Computed values

formula, symmetry, functional, result
tetragonal Pt₉In₂Ga, #123, r2SCAN meta-GGA, "ε″ (interband, 3 eV) 14; ε″ (interband, 5 eV) 7.6"
monoclinic La(SO₄)(OH), #14, r2SCAN meta-GGA, m* of holes at 15° from the c-axis 1.3 m0; hole effective mass at 15° from the normal to the bc plane 3.6 m0